Calculated properties

compound  case  method  remark  result
reduced-density amorphous InGaZnO<sub>4</sub> (ρ = 5.53 g cm⁻³)  Ga atom (bonded to 4 O; 2.60 Å from the defect) at interstitial H (charge -1; as a hydroxyl; nearest metals In at 2.5 Å, Ga at 2.5 Å, Ga at 2.6 Å, Zn at 2.6 Å and In at 3.1 Å)  r2SCAN  such values missed their lab check; a learned potential made the glass; metals trap two of the electrons, and in HSE06 such forms are almost never as stable as charge +1; includes a lasting rearrangement of the glass  quadrupole coupling C_Q of ⁷¹Ga -15.6 MHz; field-gradient asymmetry η 0.74
6-atom Ag cluster on Ru(0001), with a full layer of H in fcc hollows  non-reacted adsorption configuration  r²SCAN+rVV10  this method missed its lab check  energy of the heaped or upright form less the flat-lying form -0.10 eV